Calculations on a 4-layer stack of BN in Ab Bc Ca Ab stacking (registry given bottom first, anions in caps, symmetric dual-gate FET doping, electronic T = 300 K, frozen ions) with LDA (remark: not checked against measurements) yield a share of the carriers on layer 3 from the bottom with 1×10¹³ holes per cm² of 0.03, a share of the carriers on layer 4 from the bottom with 1×10¹³ holes per cm² of 0.01, a share of the carriers on layer 1 from the bottom with 0.3×10¹³ holes per cm² of 0.90, a share of the carriers on layer 2 from the bottom with 0.3×10¹³ holes per cm² of 0.10, a share of the carriers on layer 3 from the bottom with 0.3×10¹³ holes per cm² of 0.01 and a share of the carriers on layer 4 from the bottom with 0.3×10¹³ holes per cm² of 0.00.

With rev-vdW-DF2, we obtain for 4-layer MoSe2 with AbA BcB AbA BcB stacking (registry given bottom first, anions in caps, symmetric dual-gate FET doping, electronic T = 300 K, frozen ions) (remark: not checked against measurements) a share of the carriers on layer 3 from the bottom with 1×10¹³ holes per cm² of 0.35, a share of the carriers on layer 4 from the bottom with 1×10¹³ holes per cm² of 0.12, a share of the carriers on layer 1 from the bottom with 0.3×10¹³ holes per cm² of 0.11, a share of the carriers on layer 2 from the bottom with 0.3×10¹³ holes per cm² of 0.44, a share of the carriers on layer 3 from the bottom with 0.3×10¹³ holes per cm² of 0.35 and a share of the carriers on layer 4 from the bottom with 0.3×10¹³ holes per cm² of 0.10.